DFT results

[r2SCAN] InGaPSb [R3m], +2.25% [0001] uniaxial strain: electronic density of states near the Fermi level (within about 0.2 eV) = 0.134 states/eV per atom
[PBEsol] CoPb [Pm-3m]: electronic density of states near the Fermi level (within about 0.2 eV) = 0.748 states/eV per atom, average Fermi velocity = 3.855 10⁵ m/s, spin polarization near E_F = -22.88 %, largest local magnetic moment (spin contribution) = 1.011 μB
[SCAN] B1 KI: orientationally averaged effective hole mass (harmonic average) = 1.076 m_e
[PBE] Ni3Au2Ag3Sn4 [P2/m]: mean Ni-site bond distance (CN = 12) = 2.959 angstrom
[PBE+D3(BJ)] In3Sb3SeTe8 [Cm]: formation energy from the elements = -0.21 eV/atom
[LAK] Al2ZrO5 [Cmcm], +1% biaxial strain in the (001) plane: electron effective mass = 1.43 m_e
[r2SCAN] B2 AlNi, fixed AlCu cell: net spin moment = 0.00 μB/atom
[WC] ordered Cd0.75Zn0.25Se [P3m1]: average volume per atom = 27.3 Å³ per atom
[PBE] vacancy-ordered double perovskite Rb2SeBr6: average volume per atom = 35.5 Å³ per atom
[EAM (force field)] Ti2CoCu [P4/mmm], applied [100]–[001] shear of +2.25%: strain energy per atom = 2.012 meV atom⁻¹, shear stress σ_s = 1.979 GPa
[PBE] HfReS2Se2 [P-6m2], -1.2% biaxial strain parallel to (0001): electronic density of states near the Fermi level (within about 0.2 eV) = 0.463 states/eV per atom
[PBE] AgPtCu [P3m1]: electronic density of states near the Fermi level (within about 0.2 eV) = 0.378 states/eV per atom, average Fermi velocity = 8.228 10⁵ m/s
[PBE] MnAuAl4 [I422], +0.75% uniaxial strain along [001]: average volume per atom = 16.5 Å³ per atom
[PBE] Heusler MgNi2In [Fm-3m], +1.5% biaxial strain parallel to (001): ρ = 7.144 g/cm^3, mean NN distance = 2.686 angstrom, d_min(In–first shell) = 2.686 angstrom, longest In–X distance (X = first-shell neighbor) = 2.686 angstrom, ε_zz (z normal to the (001) plane) = -2.306 %
[GFN1-xTB (tight binding)] WNb3S7Se [P3m1], pressurized to 1.5 GPa: average volume per atom = 16.2 Å³ per atom
[LDA] TiAl3-type TaGa3 (remark: without LO-TO splitting): ω_max(Γ) = 232 1/cm
[PBE] SiMoTa2O8 [P-4m2]: net spin moment = 0.25 μB/atom
[RPBE] ordered Ge0.75Si0.25 [P-3m1], +1.6% [0001] uniaxial strain: calculated electronic band gap = 0.00 eV
[PBEsol] InAl3P2As2 [Pmm2], +1.5% biaxial strain parallel to (010): softest optical mode frequency at q = 0 (negative if unstable) = 61.71 1/cm
[r2SCAN+rVV10] NiBi2SnO6 [Cm] (remark: not the ground state): largest local magnetic moment (spin contribution) = 1.643 μB
[PBE] HfSn3O8 [Cmmm], -1% biaxial strain in the (001) plane: strain energy per atom = 2.548 meV atom⁻¹, avg. in-plane stress (+ = tension) = -2.973 GPa
[PBEsol] ordered Ge0.2Si0.8 [R3m]: average volume per atom = 20.5 Å³ per atom
[MACE-MPA-0 (machine-learned potential)] NbZr2TiO8 [C222] (remark: without LO-TO splitting): ω_max(Γ) = 675 1/cm
[r2SCAN+rVV10] GeAs2CS5 [P3m1]: electronic density of states near the Fermi level (within about 0.2 eV) = 0.442 states/eV per atom